Calculated properties

r²SCAN gives the (221) surface of Nb2CuAl3 (P4332) a surface formation energy of 2.3 J m-2.
r²SCAN predicts that a (112)-oriented surface of tetragonal CuAg2SbTe4 (I-42m, no. 121) has a surface formation energy of 0.2 J m-2.
r2SCAN+rVV10 gives a (0001)-oriented surface of rhombohedral CaGeSe2 (R-3m, no. 166) (remark: may be polar) a surface formation energy of 1.7 J m-2.
r²SCAN predicts that a (112)-oriented surface of orthorhombic TaTiGaO6 (Pna21, no. 33) has a surface formation energy of 1.3 J m-2.
r²SCAN predicts that a (110)-oriented surface of cubic InHfCu2 (Fm-3m, no. 225) has a surface formation energy of 1.6 J m-2.
r²SCAN gives a (010)-oriented surface of orthorhombic Pd2Te (Pnma, no. 62) a surface formation energy of 0.3 J m-2.
r²SCAN predicts that a (001)-oriented surface of monoclinic V2Lu2O7 (C2/m, no. 12) has a surface formation energy of 1.0 J m-2.
r²SCAN predicts that the (111) surface of HgSc2O4 (C2/m) has a surface formation energy of 0.8 J m-2.
r²SCAN predicts that a (110)-oriented surface of cubic Zn2Zr4O (Fd-3m, no. 227) has a surface formation energy of 1.8 J m-2.
r²SCAN gives a (015)-oriented surface of orthorhombic AgCu6 (Immm, no. 71) a surface formation energy of 1.5 J m-2.
r2SCAN+rVV10 predicts that a (150)-oriented surface of orthorhombic NbTaB (Cmcm, no. 63) has a surface formation energy of 3.3 J m-2.
r²SCAN predicts that a (112)-oriented surface of T2-Nb5SiB2 has a surface formation energy of 3.0 J m-2.